Simulation summary

copper mercury oxide Cu2HgO4 (I4_1/amd), (105) facet, outermost layer Cu (out of 3 Cu), subsurface 2 O (out of HgO3) and Cu, from the bulk band edges
functional: r²SCAN
ionisation energy: 7.04 eV

Al5C3N (P6_3/mmc), carbon on the aluminum site, 4f position, fractional coordinates 1/3, 2/3, 0.05
functional: HSE
(-/+) thermodynamic transition level above the valence band edge: 1.85 eV
(-/+) thermodynamic transition level below the conduction band edge: 0.47 eV

rooseveltite (BiAsO4), oxygen vacancy, 4e site (0.36, 0.6, 0.03)
functional: r²SCAN with HSE06 band edges
(0/2+) thermodynamic transition level above the valence band edge: 2.21 eV
(0/2+) thermodynamic transition level below the conduction band edge: 2.61 eV
(2-/0) thermodynamic transition level above the valence band edge: 3.35 eV
(2-/0) thermodynamic transition level below the conduction band edge: 1.47 eV

L21 Fe2VGa, (110) facet, outermost layer Fe2VGa, subsurface Fe2VGa
functional: r²SCAN
vacuum work function: 4.74 eV